compound & symmetry & system & theory & remark & calculated E$_{gap}$ [eV] \\
\hline
AsSSe$_2$Zn & P$\bar{1}$ & in the ZnPSe$_2$S lattice & DD-RSH-CAM & - & 2.1 \\
Br$_2$GaI & C2/m & external pressure of 1 GPa & B3LYP & - & 4.0 \\
As$_2$K$_3$RbZn & R3m & - & GGA-PBEsol & - & 0.7 \\
Al$_2$AsGaP$_2$ & P3m1 & ε_[11$\bar{2}$0] = +2%, uniaxial & r²SCAN & - & 1.6 \\
B$_2$Co$_2$Nb & Fmmm & - & r2SCAN-L & - & 0.0 \\
rhombohedral BaBiO3 & R-3 & +3.38% shear strain between [1-100] and [0001] & HSE & doubtful: the cells may differ in a second way, such as a distortion that only some of them made, so their differences needn't come from the stated change & 1.0 \\
ordered Mg$_{0.25}$Cd$_{0.75}$S & P$\bar{4}$3m & -1.6% equibiaxial strain in (001) & HSE & - & 2.6 \\
Ba$_2$MgSr & P4/mmm & - & HSE12s & - & 0.0 \\